{"formula": "a single Cu adatom on Ta(110) with Bi in a quarter of its top layer", "xc": "GGA-PBEsol", "remark": "the same calculation in r2SCAN+rVV10 missed its lab check on metal adatoms; the adatom is metastable, as it's lower once it enters or rearranges the surface; probably depends on the cell's size; the added element's arrangement is assumed", "adsorption energy referenced to the isolated gas-phase atom (negative if bound) [eV]": -3.647}
{"formula": "single S atom adsorbed on Ag(111)", "xc": "GGA-PBEsol", "remark": "not checked against measurements", "adsorption energy referenced to the isolated gas-phase atom (negative if bound) [eV]": -4.021}
{"formula": "a single Cr adatom on monolayer 1T-ZrS2", "xc": "r²SCAN+rVV10", "remark": "this method missed its lab check on metal adatoms; may depend on the cell and k-mesh", "adsorption energy referenced to the isolated gas-phase atom (negative if bound) [eV]": -2.808}
{"formula": "atomic Pd on a single SnS2 sheet (1T polytype, isolated adatom)", "xc": "GGA-PBEsol", "remark": "the same calculation in r2SCAN+rVV10 missed its lab check on metal adatoms", "adsorption energy referenced to the isolated gas-phase atom (negative if bound) [eV]": -3.879}